tungsten (Im-3m, cubic), midpoint of the slip by 1/2[1-11] on (110), in a short simulation cell | r2SCAN (remark: rough) | expansion normal to the fault 0.19 Å
GaN (P63mc), inversion domain boundary of the type IDB* on (11-20) | r2SCAN | expansion normal to the fault 0.053 Å
silicon carbide (F-43m, cubic), intrinsic stacking fault on (111), ε_∥ = +2% (biaxial, in-plane, tension positive) | r2SCAN | expansion normal to the fault 0.018 Å | step in an electron's potential energy across the fault (going towards the cation face) 0.286 eV
silicon (Fd-3m, cubic), extrinsic stacking fault on (111) | r2SCAN | expansion normal to the fault 0.035 Å
InN (P63mc), inversion domain boundary of the type IDB* on (10-10), with 10×10²⁰ free holes per cm³ | r2SCAN | expansion normal to the fault 0.06 Å
midpoint of the 1/6[11-2](111) slip path in a random fcc Ag0.917Sn0.083 alloy, no segregation | r2SCAN (remark: rough) | expansion normal to the fault 0.07 Å
indium phosphide (F-43m, cubic), intrinsic stacking fault on (111), n-type, carrier concentration 2×10²⁰ cm⁻³ | r2SCAN | expansion normal to the fault 0.01 Å
zinc oxide (P6_3mc, hexagonal), inversion domain boundary of the type IDB* on (10-10) | r2SCAN | expansion normal to the fault 0.059 Å
intrinsic stacking fault on the (111) plane of an fcc Cu0.75Au0.25 random solid solution, no segregation | r2SCAN (remark: rough) | expansion normal to the fault 0.02 Å
ruthenium aluminide (Pm-3m, cubic), antiphase boundary on (110), fault vector 1/2[1-11], laterally relaxed away from the ideal geometry, at 3% compression along the fault normal, work against the constant normal stress included | r2SCAN (remark: rough) | expansion normal to the fault 0.15 Å
zinc selenide (F-43m, cubic), intrinsic stacking fault on (111), n-type, carrier concentration 10×10²⁰ cm⁻³ | r2SCAN | expansion normal to the fault 0.016 Å
Hf (P63/mmc), I2 stacking fault on (0001), under 2% compressive biaxial strain in the plane | r2SCAN (remark: rough) | expansion normal to the fault 0.09 Å
gallium arsenide (F-43m, cubic), intrinsic stacking fault on (111) | r2SCAN | expansion normal to the fault 0.033 Å | step in an electron's potential energy across the fault (going towards the cation face) -0.001 eV
intrinsic stacking fault on the (111) plane of an fcc Al0.917Ga0.083 random solid solution, no segregation | r2SCAN (remark: rough) | expansion normal to the fault 0.06 Å
indium arsenide (F-43m, cubic), antiphase boundary on (110), laterally shifted from the ideal geometry, n = 10×10²⁰ cm⁻³ | r2SCAN | expansion normal to the fault 0.058 Å
TiPt3 (Pm-3m, cubic), antiphase boundary on (001), fault vector 1/2[110] | r2SCAN (remark: rough) | expansion normal to the fault 0.05 Å